DFT results

the gas-phase reaction AlH2Br → AlBr + H2 was studied in ωB97M(2)//PBE0-D3(BJ) (remark: not checked against measurements), where its ΔH_rxn at 298 K equals 62.0 kJ/mol.

Within B2GP-PLYP-D3(BJ)//ωB97X-D3(BJ), the gas-phase dissociative electron attachment e⁻ + Ti(OMe)4(OH2) → Ti(OMe)4⁻ + H2O (remark: not checked against measurements) is found to have an Eth (thermochemical, 0 K) of 0.17 eV.